When cubic BaZrO3(110)/cubic ZnTe(110) is calculated with r2SCAN+rVV10, the ideal work of separation is 1.07 J m⁻², the minimum distance across the interface d_min is 1.96 angstrom and the interfacial dipole energy is -1.66 eV.